{"formula": "Li₃MnPt₄Sn₄", "sg": "P-43m, cubic", "xc": "r²SCAN", "remark": "not the ground state", "mass density [g/cm³]": 9.366, "average nearest-neighbor distance ⟨dNN⟩ [Å]": 2.663, "a [Å]": 6.180, "mean interatomic distance between lithium and its 4 nearest neighbouring atoms [Å]": 2.689, "mean interatomic distance between manganese and its 4 nearest neighbouring atoms [Å]": 2.637}